formula	space group	system	theory	result
(1 0 0) tetragonal KNaNbO5Sm surface	P4/nmm	slab thickness = 8.5 Å	DFT-PBEsol	mean nearest-neighbour (NN) spacing 2.075 angstrom; separation of the film's two opposite outermost atomic planes 9.384 angstrom; minimum distance between any two atoms 1.795 angstrom
rhombohedral Al2As7GaIn4	R3m	neutral Al vacancy defect (site 2 of 2), 42-atom supercell	DFT-r2SCAN	average outward movement of the atoms coordinating the defect site -0.563 angstrom; maximum host-atom displacement Δr_max 2.163 angstrom